YAuZn2Al [Imm2]
functional: r²SCAN
states at Fermi level with spin-orbit coupling: 0.44 per eV per atom

MnCaKBr5 [C2/c]
functional: r²SCAN+U+rVV10 shifted to the HSE06 gap
refractive index at 589 nm (nearly perpendicular to the bc plane): 1.75
refractive index at 589 nm (along b): 1.76
refractive index at 589 nm (at 6° from c): 1.77

PtCuSr2O6 [I4/m]
functional: r²SCAN+U
electrons per atom (filled shells, Cu 3d): 9.2
band centre from the Fermi level (filled shells, Cu 3d): -3.75 eV
electrons per atom (filled shells, Pt 5d): 7.1
band centre from the Fermi level (filled shells, Pt 5d): -5.23 eV
electrons per atom (filled shells, O 2p): 5.0
band centre from the Fermi level (filled shells, O 2p): -2.71 eV

FrAs2 [C2/m]
functional: r²SCAN+rVV10 shifted to the HSE06 gap
refractive index at 589 nm (at 5° from a): 2.76
refractive index at 589 nm (nearly perpendicular to the ab plane): 3.57
refractive index at 589 nm (along b): 3.59

Ni3PdPt [C2/m]
functional: r²SCAN
mean Bader basin volume (Ni): 10.8 Å³
mean Bader basin volume (Pd): 14.9 Å³
mean Bader basin volume (Pt): 16.6 Å³

SnAcRbSe3 [P2_1/m]
functional: r²SCAN+rVV10
energy above hull: 61 meV/atom
cohesive energy: 4.20 eV/atom
density: 5.05 g/cm³
formation energy with spin-orbit coupling: -1.489 eV/atom

Y4SiTeS2 [P2/m]
functional: r²SCAN
nearest neighbours (Y–S): 2.76 Å
nearest neighbours (Y–Si): 2.84 Å
nearest neighbours (Y–Te): 3.01 Å

NH5GaBP2O9 [P2_1/c]
functional: r²SCAN
quadrupole coupling size (Ga): 11.0 MHz
highest NQR line (Ga): 5.55 MHz
field gradient Vzz (B): -0.25 ×10²¹ V/m²
field gradient's asymmetry (B): 0.26
quadrupole coupling size (B): 0.244 MHz
highest NQR line (B): 0.124 MHz

Pd9V2Hf [I4/mmm]
functional: r²SCAN
quadrupole coupling size (V): 2.33 MHz
highest NQR line (V): 0.497 MHz

Na2PtCl2F4 [C2/m]
functional: r²SCAN shifted to the HSE06 gap
refractive index at long wavelengths: 1.65
electronic permittivity: 2.72
refractive index at 589 nm: 1.69
birefringence at long wavelengths: 0.261
birefringence at 589 nm: 0.307
Abbe number: 21

SnGaBa2N [P2_1/m]
functional: r²SCAN+rVV10
mean Bader charge (Ba): 1.32 e
mean Bader charge (Ga): 0.18 e
mean Bader charge (Sn): -1.12 e
mean Bader charge (N): -1.70 e

Co3FeZr2 [P6_3/mmc]
functional: r²SCAN
elastic constant (C11): 235 GPa
elastic constant (C12): 108 GPa
elastic constant (C13): 104 GPa
elastic constant (C33): 265 GPa
elastic constant (C44): 43.4 GPa

MnHf2Si2 [C2/m]
functional: r²SCAN
states at Fermi level with spin-orbit coupling: 0.53 per eV per atom
cohesive energy with spin-orbit coupling: 5.65 eV/atom

UCo4Sn [F-43m]
functional: r²SCAN
sizes of spin moments (with spin-orbit coupling, U): 1.88 μB
sizes of spin moments (with spin-orbit coupling, Co): 1.68 μB
net spin moment (with spin-orbit coupling): 4.01 μB per formula unit

C10H14Cl2N2O2Pd [P-1]
functional: r²SCAN+rVV10
mean electron effective mass: 8.30 electron masses

ZrTl2CsBr8 [P2/m]
functional: r²SCAN+rVV10
states at the Fermi level: 0.045 per eV per atom